Simulation summary

Formula & Symmetry & System & Functional & Remark & Result \\
\hline
otherwise H-covered Si(110) & - & band of the Si-H stretch of SiH bonded to Ge and two Si (one mode per cell) beside the reacting site before the step SiH2Cl2(g) → SiH2Cl* + Cl* (at two bonded surface atoms (bare Si and bare Ge)), 1.3 nm² cell & rev-vdW-DF2 & - & wave number (harmonic) 2049 1/cm \\
elementary step *CH$_{3}$C(CH$_{2}$)NH$_{2}$ → *CH$_{2}$C(CH$_{2}$)NH$_{2}$ + *H on the Ni/Si-terminated (010) facet of NiSi in the cell setting with b < a < c & - & - & r²SCAN+rVV10//rev-vdW-DF2 & not checked against measurements & energy change of the surface reaction, each species adsorbed on its own 0.17 eV \\
In(CH$_{3}$)$_{3}$ + H$_{2}$O$_{2}$ → In(CH$_{3}$)$_{2}$(OOH) + CH$_{4}$ (gas-phase protonolysis) & - & - & ωB97X-D3(BJ) & - & ΔS$_{r}$(T = 298 K, P = 1 bar) -22.9 J/(mol K); ΣZPE(products) − ΣZPE(reactants) 0.2 kJ mol⁻¹ \\
clean rutile TiO$_{2}$(110) surface & - & S atom (in SH; bonded to H, and to Ti of the surface; accepting an H bond from O) of the adsorbed product of the step H2S → SH* + H* (H2S dissociates at a bond to H), adsorbate coverage of 0.87 per nm² & r²SCAN ΔSCF on r²SCAN+rVV10 geometries & not checked against measurements; the product may have lower forms & S 2p3/2 core-level shift with respect to S bound to 2 H atoms in gaseous H$_{2}$S -2.77 eV; initial-state S 2p3/2 chemical shift referenced to S bonded to 2 H atoms in the free H$_{2}$S molecule 0.12 eV; final-state term of ΔBE(S 2p3/2) vs. gas-phase H$_{2}$S (reference S bonded to 2 H) -2.89 eV \\
CuAl$_{2}$ & I4/mcm & free-standing (101) slab, 1.12 nm thick,, 18-atomic-layer slab, Al-terminated on both sides, unrelaxed spacing of 0.34 Å to the subsurface Cu layer, ordered F adlayer of 4.3 atoms/nm² on the top surface & DFT-r2SCAN & this method missed its lab check on elements' work functions & electron work function W, mean of the top and bottom sides 5.06 eV \\
amorphous InGaZnO4 with 6.9 OH per nm² & - & reaction O-Hf(C5H5)(NMe2)2* + H2O → O-Hf(C5H5)(NMe2)(OH)* + HNMe2 (co-reactant's ligand exchange; following O-H* + HfCp(NMe2)3 → O-Hf(C5H5)(NMe2)2* + HNMe2; the grafted Hf is bonded to two O of the surface), 1.16 nm² cell & transition-state theory on r²SCAN+rVV10 & this method missed its lab check on barriers; a higher saddle may lie on the way; a lower path may exist; one patch of a glass that a learned potential made; the products lie above the transition state; the saddle may be that of another motion & base-10 logarithm of the rate constant (s⁻¹) at 400 °C, with the adsorbed state as the initial state 8.6 \\
Si$_{4}$O$_{5}$N$_{2}$ on (001)-oriented Si & - & Si atom (bonded to 1 H at 1.50 Å, 1 O at 1.64 Å and 2 Si at 2.36 to 2.39 Å; 3.1 Å from the defect's centre; 1.0 Å into the Si from the interface) at a regular Si-Si bond with added 2 H (charge 0; 1.0 Å into the Si from the interface) in a stack & HSE06 ΔSCF & atoms' shifts narrowly missed their lab check; one small model of the interface; a bond of the stack has broken; the frozen core made Si's shifts 12% too large in test molecules & Si 2p CLS vs. the same atom with the defect absent -0.10 eV \\
O interstitial in amorphous In-Zn-O (In:Zn = 1:1) & - & at a site where it rests at charge 0 as a peroxide ion, with O bonded to In at 2.19 Å, In at 2.23 Å, In at 2.30 Å, and O bonded to Zn at 1.99 Å, In at 2.27 Å & DD-PBE0 & a learned potential made the glass; not checked against measurements, and a related check on crystals missed; a single hole may be bound too weakly; one site in one model; includes a lasting rearrangement of the glass & effective correlation energy U_eff -0.98 eV \\
W((CH$_{3}$)$_{3}$CN)2(N(CH$_{3}$)$_{2}$)2/purge/HCHO/purge sequence for thermal ALD of W on W(110) & - & doses: 10 Pa for 2 s then 100 Pa for 10 s, with 5 s purges & a mean-field microkinetic model on rev-vdW-DF2 (worse than guessing on published processes) & this model missed its lab check; the model has no sink for the precursor's carbon, so any that stays limits growth; saturation is unsure, as dense layers rebuild the surface; no growth of W, with solid WC favoured; that may be false, as this functional puts deposition too far uphill & net number of W atoms deposited per unit area per cycle at 400 °C 0.00 atoms/nm² \\
reaction AlCpI2* → AlI2* + (Cp)* on Al/Cu-terminated η2-CuAl(001) (axes b < c < a) & - & - & harmonic transition-state theory on RPBE//rev-vdW-DF2 & - & log10 k$_{b}$ (s⁻¹ per site, unit coverages) at 300 °C 2.6; log10 γ at 300 °C, γ = reaction probability per gas-surface collision -6.0 \\
Ru2Al3 & I4/mmm & randomly placed interstitial N atoms, 6.0 per 100 lattice sites & DFT-PBEsol & - & typical nearest-neighbor distance d(N–N) 3.41 angstrom; typical separation of N from its nearest Ru neighbour 2.13 angstrom; typical separation of N from its nearest Al neighbour 1.86 angstrom; typical nearest-neighbor distance d(Ru–Ru) 3.04 angstrom; typical separation of Ru from its nearest Al neighbour 2.52 angstrom; typical nearest-neighbor distance d(Al–Al) 2.67 angstrom \\
near-interfacial V_O in an amorphous La$_{2}$O$_{3}$/SiO$_{2}$ bilayer, both layers amorphous & - & z = 0.3 Å into a-SiO$_{2}$ (z = 0 at interface 1), bonding neighbors: 2 La, 1 Si, E$_{F}$ = 0 at the a-La$_{2}$O$_{3}$ VBM, O$_{2}$ molecules as chemical potential reference & DFT-r2SCAN & one site in one model; not converged with the cell's size; not checked against measurements & formation energy of the defect with charge q = +2 2.31 eV \\
Si dangling bond with three C neighbors and an added O atom near the polar 4H-SiC/SiO$_{2}$ interface in model 3 & - & 0.7 Å deep in 4H-SiC, interface 1, Si-face (0001) 4H-SiC/SiO$_{2}$ & DFT-r2SCAN & one site in one model; the site was built around H, so may be tight; a lower structure may be missing; not checked against measurements & passivation energy (negative if exothermic) relative to molecular O$_{2}$, for E$_{F}$ at the 4H-SiC mid-gap -3.13 eV; passivation reaction energy (negative if exothermic) from H2O, releasing H2 (Fermi level at mid-gap of 4H-SiC) -0.64 eV \\
zinc-blende InP & F$\bar{4}$3m & P$_{In}$-S$_{P}$ complex, charge +1, C3v symmetry, local vibrational mode: the 5th highest of 6 found about its light atoms, shared by the defect's P and S, in a phonon gap & DFT-r2SCAN & further local modes may be missing & fraction of the mode's kinetic energy localized on the defect's P atom 0.54; fraction of the mode's kinetic energy localized on the defect's S atom 0.12; weight in the mode's kinetic energy distribution (KED) of a single P at 2.27 Å from the defect P, highest of 3 such atoms 0.07; mode kinetic energy fraction on the 2nd largest contributor of the 3 P neighbors 2.27 Å from the defect's P 0.07; 3rd largest fractional contribution to the kinetic energy of the mode among the 3 phosphorus atoms 2.27 Å from the defect's phosphorus atom 0.07; vibration angle of the defect's P atom from a ⟨111⟩ direction 1 degrees \\
oxygen interstitial near the heterointerface of an amorphous Al$_{2}$O$_{3}$ film on amorphous SiO$_{2}$ & - & 2.6 Å into the amorphous Al2O3 from interface 1, bonded to 1 Al + 1 Si at charge +1, bonded to 1 Al + 1 Si at charge -2, Fermi level at the VBM of amorphous Al2O3, against O2 molecules & HISS & one site in one model; includes a wider rearrangement of the stack; the defect moves or rebonds away from this site; not converged with the cell's size; its depth differs with its charge; not checked against measurements & formation energy of the defect with charge q = -1 3.18 eV \\
bare (110) facet of GaP & - & etch step *PH + HF(g) → F (on 1 Ga) + *PH-H (HF splitting its H-F bond; once the site has reacted with 1 HF), 1.25 nm² surface cell & r²SCAN+rVV10 & not checked against measurements; a higher saddle may lie on the way & E(TS) − E(adsorbed state) 1.32 eV; transition state energy with respect to the separated reactants 0.25 eV; transition-state energy relative to the final state, E$_{TS}$ − E$_{FS}$ 0.28 eV \\
a-In–Ga–Zn–O with cation ratio In:Ga:Zn = 1:2:1 & - & O atom (neighbours Ga at 1.91 Å (which has 4 O), Ga at 1.92 Å (4 O), In at 2.28 Å (5 O), In at 2.38 Å (6 O)), defect-free, melt-quenched sample 5, broadened by 1 eV, energy scale aligned to the experimental peak of ZnO & r²SCAN with half a core hole & not checked against measurements; a learned potential made the glass & O K-edge absorption cross section at the 1st of 4 peaks 0.97 Mb; O K-edge XANES peak height (absolute cross section, 2nd of 4 peaks) 1.06 Mb; O K-edge XANES peak cross-section (peak 3 of 4) 1.04 Mb; photoabsorption cross-section σ at O K-edge peak 4 of 4 0.44 Mb \\
amorphous InGaO_x (In/Ga = 1/2) & - & Ga atom (bonded to 4 O; to 5 O without the defect; 2.34 Å from the defect) at an O vacancy holding one H (charge -1; as H on metal; the missing O was bonded to 2 In and 2 Ga; nearest metals In at 1.8 Å, Ga at 2.0 Å, In at 2.1 Å, Ga at 2.5 Å and Ga at 3.7 Å) & DFT-r2SCAN & such values missed their lab check; a learned potential made the glass; metals trap two of the electrons, and in HSE06 such forms are almost never as stable as charge +1 & ⁷¹Ga quadrupole coupling constant (C_Q) 21.6 MHz; asymmetry parameter η of the electric field gradient tensor 0.34 \\
intermediate of the gas-phase reaction Hf(CH3O)(MeCp)2(CH3) + HOSiH2OSiH2OH → Hf(OSiH2OSiH2OH)(CH3O)(MeCp)2 + CH4 & - & singlet, whose only reacting bonds are the old H-O and the new H-C, off the path; path: direct proton transfer from the second OH; second reactant: a molecular model of a pair of neighbouring silanols; surface modeled: silica & ωB97X-D3(BJ) & - & r_Hf–O (bond formed during the reaction) 4.01 angstrom; Hf-O MBO (bond formed on reaction) 0.03; r_H–C (bond formed during the reaction) 1.10 angstrom; H-C MBO (bond formed on reaction) 0.98; r_H–O (bond formed during the reaction) 3.27 angstrom; H-O MBO (bond formed on reaction) 0.00 \\
Pt2Al3 & P-3m1 & free-standing 0.75 nm diameter [10-10] nanowire, 20 atoms per repeat, as Al12Pt8, 300 K, current along the wire & PBEsol + non-self-consistent spin-orbit coupling on rescaled r²SCAN geometries & not checked against measurements; partly reconstructed from the ideal cut; a lower structure may have been missed; gapped, so only thermal carriers conduct and the value is very unsure & ballistic Landauer conductance 0.847 G₀; specific ballistic conductance G$_{b}$/A 0.151 ×10¹⁵ S/m²; ballistic conductance per unit area normalised by its bulk value 0.317; σ/σ$_{bulk}$ (same constant τ) 0.0638 \\
Pd2Al3 & P-3m1 & free-standing 1.25 nm diameter [0001] nanowire, 40 atoms per repeat, as Al24Pd16 & PBEsol on rescaled r²SCAN geometries & - & Fermi-level DOS per atom 0.362 states/(eV atom) \\
gaseous InCl2(iPr-amd) & - & name: dichloro(N,N'-diisopropylacetamidinato)indium & G0W0@ωB97X-D3(BJ)//ωB97X-D3(BJ) & - & ionisation energy of occupied level 1, counted from the highest, degenerate levels grouped 8.6 eV \\
bare Ir(111) & - & gain peak (mostly the C-H stretch of CH3 bonded to C) in the infrared difference spectrum (after less before, reacting groups only, field normal to the surface, 20 cm-1 line width) of the step Pt(MeCp)Me3 → Pt(MeCp)Me2* + Me*, 1.0 nm² cell & r²SCAN+rVV10 & not checked against measurements; other bonds also changed, which the equation doesn't show; the product may have lower forms & IR intensity increase ΔI per cell, as one line of the same peak height 4.1 km/mol \\
the reaction CH3CH2I* → CH3CHI* + H* on Ru(0001) precovered with 9.8 CO per nm² & - & 1.02 nm² cell & RPBE//rev-vdW-DF2 & an adsorbed state may be short-lived; further bonds break past the saddle & E$_{TS}$ − E(separately adsorbed products) 0.31 eV \\